First-principles data

C1b MnPtSb
functional: r2SCAN
mass density: 10.30 g/cm^3
E_compound − E_competing phases: -40 meV atom⁻¹
atomization energy per atom: 4.43 eV/atom
total density of states (TDOS) at EF: 0.30 per eV per atom
observed: density 10.38 g/cm³ (C1b, slowly cooled from 850 C, ordered)

HgHf4N3 (space group P63/mmc)
functional: r2SCAN
mass density: 14.15 g/cm^3
E_compound − E_competing phases: 22 meV atom⁻¹
atomization energy per atom: 6.51 eV/atom
total density of states (TDOS) at EF: 0.34 per eV per atom

Cr3Al (space group P4/mmm)
functional: r2SCAN
mass density: 5.69 g/cm^3
atomization energy per atom: 3.60 eV/atom
total density of states (TDOS) at EF: 0.20 per eV per atom

ZrWMo (space group Imma)
functional: r2SCAN
mass density: 11.17 g/cm^3
E_compound − E_competing phases: 4 meV atom⁻¹
atomization energy per atom: 6.56 eV/atom
total density of states (TDOS) at EF: 0.46 per eV per atom

Ba3WO6 (space group Fm-3m)
functional: r2SCAN
mass density: 6.62 g/cm^3
E_compound − E_competing phases: 106 meV atom⁻¹
atomization energy per atom: 5.93 eV/atom

V3Rh2 (space group I4/mmm)
functional: r2SCAN
mass density: 8.82 g/cm^3
E_compound − E_competing phases: 110 meV atom⁻¹
atomization energy per atom: 5.28 eV/atom
total density of states (TDOS) at EF: 1.11 per eV per atom

Tm4Ge3Si (space group Pmm2)
functional: r2SCAN
mass density: 9.01 g/cm^3
E_compound − E_competing phases: 6 meV atom⁻¹
total density of states (TDOS) at EF: 0.40 per eV per atom

La2ScSi2 (space group P4/mbm)
functional: r2SCAN+rVV10
mass density: 4.96 g/cm^3
E_compound − E_competing phases: 9 meV atom⁻¹
atomization energy per atom: 5.22 eV/atom
total density of states (TDOS) at EF: 0.60 per eV per atom